Computed values

[r2SCAN + transition-state theory with r2SCAN vibrations] Au-Al compound AuAl (P2_1/m, no. 11), stoichiometric composition, β = 92° (remark: this method missed its lab check on diffusion in compounds; a lower path may exist): Arrhenius activation energy at 300 °C of the net-transport (not tracer) diffusivity of Au (across (001)) = 2.12 eV, log10 of the net-transport (not tracer) diffusivity of Au in cm²/s at 100 °C (across (001)) = -29.1, log10 of the net-transport (not tracer) diffusivity of Au in cm²/s at 300 °C (across (001)) = -19.1, log10 of the net-transport (not tracer) diffusivity of Au in cm²/s at 400 °C (across (001)) = -16.4, frequency factor D0 for net diffusive transport of gold along the normal to (001) (non-tracer) = 0.3 cm²/s, activation volume of the net-transport (not tracer) diffusivity of Au (across (001)) = 1.01 atomic volumes